Task: estimate the HSE06 on r²SCAN+rVV10 geometries result for γ-InSe:As (R3m) with 3.12% of Se replaced by As (5.3 × 10^20 cm^-3) (bulk layered crystal, periodic array of neutral dopants, site beside 3 In (in its layer's lower half, along z), at the undoped r2SCAN+rVV10 lattice, site symmetry 3m, no spin-orbit coupling) (remark: not checked against measurements; another form is close in energy, and other methods may prefer it).
Answer: fraction of spectral weight remaining in the unfolded band at the Fermi surface (FS) 65 %, arsenic admixture in the band at the Fermi energy 15 % and projected weight of the undoped band on the atom to be replaced, at the Fermi surface 2.2 %

Q: What does r²SCAN on r²SCAN+rVV10 geometries give for 2H-phase MoSe₂ (P63/mmc) with 1% P-for-Se substitution (dopant concentration 3.2×10²⁰ cm⁻³) (bulk layered crystal, periodic array of neutral dopants, at the undoped r2SCAN+rVV10 lattice, no spin-orbit coupling) (remark: not checked against measurements)?
A: The fraction of spectral weight remaining in the unfolded band at the Fermi surface (FS) is 61 %, the phosphorus admixture in the band at the Fermi energy is 7.8 % and the projected weight of the undoped band on the atom to be replaced, at the Fermi surface is 0.3 %.